formula, space group, system, method, remark, result
AcZn₂PN₄, No. 121, "+2.25% biaxial strain in the (100) plane, other dimensions held", hybrid DFT (HSE06), -, computed direct band gap 2.870 eV
Sr₂PtP, No. 38, -, DFT (PBEsol), -, lowest ω_opt(Γ) (< 0 if imaginary) 61.20 cm^-1; electron-phonon coupling strength λ 0.458; mean free path of electrons at 300 K 3.904 nm
KNCO, R3m, -, DFT (r2SCAN), -, enthalpy of formation -1.11 eV per atom
Cu4SnSb, R-3m, -, hybrid DFT (HSE06), "doubtful: the cells may differ in a second way, such as a distortion that only some of them made, so their differences needn't come from the stated change", density of states within about 0.2 eV of the Fermi energy 0.239 states/eV per atom
LaSn2, P-3m1, on the lattice of SrSn2, DFT (PBEsol), -, computed band gap 0.00 eV
RuCuSn, No. 129, -, hybrid DFT (HSE06), -, lowest ω_opt(Γ) (< 0 if imaginary) 66.02 cm^-1
α-AgGaO₂, -, -, DFT (LDA), doubtful: it includes the strain energy of another functional's geometry, enthalpy of formation -1.55 eV per atom
Ti4SiCN2, Pmm2, -, DFT (PBEsol), -, "mass per unit volume 4.249 g/cc; ⟨d_NN⟩ 2.111 Å; cell parameter a 2.927 Å; lattice parameter b 5.429 Å; cell parameter along the c axis 6.384 Å; ⟨d_NN⟩ (Ti site, 6-fold coordination) 2.297 Å"
HfZr₂Rh₆Ga₃, No. 71, -, DFT (r2SCAN), -, longest Ga bond length in the first coordination shell 2.986 Å
W₂Ta₂C₃, No. 12, -, DFT (r2SCAN), -, enthalpy of formation -0.38 eV per atom
La₃GdY₄Bi₄, No. 12, -, SevenNet-0 (machine-learned potential), -, volume per atom 31.0 Å³ per atom
Rb₂PtF₄Cl₂, No. 139, -, DFT (r2SCAN), -, enthalpy of formation -2.07 eV per atom
Al₅N₂AsSb₂, No. 160, -, DFT (r2SCAN), doubtful: it relaxed to a cell whose proportions differ from the given one's by over 8%, density of states within about 0.2 eV of the Fermi energy 0.177 states/eV per atom; single-crystal elastic constant C11 10.89 GPa; single-crystal elastic constant C12 99.81 GPa; single-crystal elastic constant C13 60.41 GPa; single-crystal elastic constant C33 180.1 GPa; single-crystal elastic constant C44 24.07 GPa
Mn2NiGe, P4/mmm, -, hybrid DFT (HSE06), -, volume per atom 14.6 Å³ per atom
RuCoGa2, C2/m, -, DFT (r2SCAN), -, volume per atom 12.6 Å³ per atom
HfFe5, F-43m, +1.2% uniaxial strain along [110], DFT (r2SCAN), -, volume per atom 13.4 Å³ per atom
Ti₃Se, No. 63, -, DFT (r2SCAN), -, volume per atom 16.3 Å³ per atom
La₂O₂Se, No. 139, -1% biaxial strain in the (001) plane, DFT (r2SCAN), -, strain energy E_s 2.587 meV per atom; average of the two in-plane principal stresses (tension taken as positive) -1.932 GPa
ZrCr₂SiC₄, No. 156, -, DFT (r2SCAN), -, lowest ω_opt(Γ) (< 0 if imaginary) 91.19 cm^-1
SrCaRuH₆, No. 216, -, DFT (PBEsol), -, static relative permittivity 11.7
LaAgGa2Al, Imm2, -, DFT (PBEsol), -, bulk resistivity at room temperature 21.9 μΩ·cm
Au₂CdSnS₄, No. 121, -, HISS, -, computed direct band gap 0.778 eV; hole eff. mass (directional harmonic avg.) 0.261 m₀
Pb₂CdS₂Se, No. 164, -, DFT (PBEsol), doubtful, static relative permittivity 85.9
ordered Mg₀.₇₅Zn₀.₂₅O, No. 166, -, DFT (r2SCAN), -, computed direct band gap 4.141 eV
Cd₂PtO₄, No. 55, on the lattice of Ca2PtO4, DFT (PBEsol), -, lowest ω_opt(Γ) (< 0 if imaginary) 70.28 cm^-1
TiAgCu₄, No. 216, -, hybrid DFT (HSE06), -, volume per atom 13.5 Å³ per atom
ScAlTa₂O₈, No. 65, -, hybrid DFT (HSE06), -, cell parameter a 6.461 Å; lattice parameter b 6.710 Å; cell parameter along the c axis 6.116 Å; mass per unit volume 7.037 g/cc; ⟨d_NN⟩ 1.956 Å
Mg2HfGeSe6, R3, -, DFT (PBEsol), -, density of states within about 0.2 eV of the Fermi energy 0.133 states/eV per atom; Voigt–Reuss–Hill shear modulus 20.65 GPa; VRH Young's modulus 55.72 GPa; single-crystal elastic constant C11 94.98 GPa; single-crystal elastic constant C12 58.22 GPa; single-crystal elastic constant C13 41.06 GPa
AlPS₂Se₂, No. 5, -, DFT (LDA), -, polycrystalline shear wave velocity 2.255 km s⁻¹; elastic Debye temperature θ_D 263.2 K
ordered NaBr₀.₅I₀.₅, No. 166, -, BEEF-vdW, doubtful: the result may have an error that comes from the set-up or the analysis; without LO-TO splitting, top zone-centre optical mode 203 cm^-1
Ca2NF, R-3m, -, DD-r2SCANH, -, computed band gap 3.80 eV
Na₂CuAsSe₄, No. 121, -, MACE-MPA-0 (machine-learned potential), without LO-TO splitting, top zone-centre optical mode 241 cm^-1